First-principles data

compound; space group; system; method; thermoelectric power for 10²¹ holes/cm³ at 600 K assuming a constant relaxation time [μV/K]; m*_cond (p = 10²¹ cm⁻³, T = 600 K) [m0]; hole complexity factor at 600 K and p = 10²¹ cm⁻³; p-type power factor maximised over carrier concentration at 600 K for a 10 fs scattering time [μW/(cm K²)]; p-type PF_max (best axis, 600 K, τ = 10 fs) [μW/(cm K²)]; p-type PF_best/PF_worst at 600 K and the optimal doping for the best axis
cubic Ca2ReAgH6; Fm-3m, No. 225; temperature: 600, bands: hse06, doping: 21; Boltzmann transport at a constant relaxation time (r²SCAN's bands fitted to HSE06's, with spin-orbit coupling); 213; 7.20; 0.6; 17.7; 17.7; 1.0
AgCu3O2; I4132; temperature: 600, bands: hse06, doping: 21; Boltzmann transport at a constant relaxation time (r²SCAN's bands fitted to HSE06's, with spin-orbit coupling); 152; 3.02; 1.1; 21.7; 21.7; 1.0
orthorhombic As2S3; Pnma, No. 62; temperature: 600, bands: hse06, doping: 21; Boltzmann transport at a constant relaxation time (r²SCAN's bands fitted to HSE06's, with spin-orbit coupling); 157; 2.29; 1.7; 30.7; 75.7; 15.0
monoclinic KHf2SbS6; C2/m, No. 12; temperature: 600, bands: hse06, doping: 21; Boltzmann transport at a constant relaxation time (r²SCAN's bands fitted to HSE06's, with spin-orbit coupling); 108; 1.20; 2.1; 36.8; 56.2; 257.9
K3SbTe3; P213; temperature: 600, bands: hse06, doping: 21; Boltzmann transport at a constant relaxation time (r²SCAN's bands fitted to HSE06's, without spin-orbit coupling); 173; 8.58; 0.3; 10.0; 10.0; 1.0
rhombohedral CsScSe2; R-3m, No. 166; temperature: 600, bands: hse06, doping: 21; Boltzmann transport at a constant relaxation time (r²SCAN's bands fitted to HSE06's, with spin-orbit coupling); 62; 1.15; 0.9; 12.8; 17.9; 6.9
tetragonal LiCuTe; I-4c2, No. 120; temperature: 600, bands: hse06, doping: 21; Boltzmann transport at a constant relaxation time (r²SCAN's bands fitted to HSE06's, with spin-orbit coupling); 71; 0.70; 2.3; 22.8; 23.9; 1.1
MgS2; Pa-3; temperature: 600, bands: hse06, doping: 21; Boltzmann transport at a constant relaxation time (r²SCAN's bands fitted to HSE06's, with spin-orbit coupling); 137; 1.10; 3.8; 48.7; 48.7; 1.0
rhombohedral Li3Hf3Ta2Co5Ge5; R3m, No. 160; temperature: 600, bands: hse06, doping: 21; Boltzmann transport at a constant relaxation time (r²SCAN's bands fitted to HSE06's, with spin-orbit coupling); 169; 2.14; 2.2; 37.8; 49.7; 3.3
orthorhombic RhPTe; Pbca, No. 61; temperature: 600, bands: hse06, doping: 21; Boltzmann transport at a constant relaxation time (r²SCAN's bands fitted to HSE06's, with spin-orbit coupling); 86; 0.80; 2.6; 26.7; 50.3; 3.6
orthorhombic BaS2; Cmce, No. 64; temperature: 600, bands: hse06, doping: 21; Boltzmann transport at a constant relaxation time (r²SCAN's bands fitted to HSE06's, with spin-orbit coupling); 185; 1.54; 4.5; 62.5; 80.0; 1.8
orthorhombic Ba3PbTe4; Cmcm, No. 63; temperature: 600, bands: hse06, doping: 21; Boltzmann transport at a constant relaxation time (r²SCAN's bands fitted to HSE06's, with spin-orbit coupling); 118; 1.21; 2.4; 32.6; 92.0; 23.1
cubic Cs3RbAuCl3; Pm-3m, No. 221; temperature: 600, bands: hse06, doping: 21; Boltzmann transport at a constant relaxation time (r²SCAN's bands fitted to HSE06's, with spin-orbit coupling); 49; 1.03; 0.7; 7.6; 7.6; 1.0